Calculated properties

Crystal	Symmetry	System	Method	Remark	Result
orthorhombic Cu1 O2 Rb1	No. 63	-	HSE06+BSE	-	lowest direct exciton binding energy 2.701 eV; spectral position of the lowest-energy bright exciton 2.559 eV
rhombohedral Se6 Ti2 Zr1	No. 148	+3% biaxial strain parallel to (0001)	rVV10	without LO-TO splitting	highest optical phonon frequency at Γ 244 1/cm